{"compound": "rock-salt MgO with 2 B for Mg and 1 Mg vacancy in 16 formula units", "system": "lowest arrangement found, stress-free, space group Fmm2, pseudocubic axes a ≤ b ≤ c, single domain at 0 K and fixed strain", "method": "DFT-LDA", "remark": "the same calculation in r2SCAN+rVV10 missed its lab check; r2SCAN+rVV10 misses the rise in permittivity seen in real (Be,Mg)O films", "lowest principal static k-value": 8.13, "middle eigenvalue of the static dielectric tensor": 8.57, "max. principal static k-value": 11.2}
{"compound": "perovskite-structured LaLuO₃", "system": "single-domain P21/c phase at 0 K, (111) thin film with +2% in-plane biaxial strain, axes apc ≤ bpc ≤ cpc, strain held fixed", "method": "DFT-LDA", "remark": "not checked against measurements", "lowest principal static k-value": 25.8, "middle eigenvalue of the static dielectric tensor": 29.3, "max. principal static k-value": 35.1}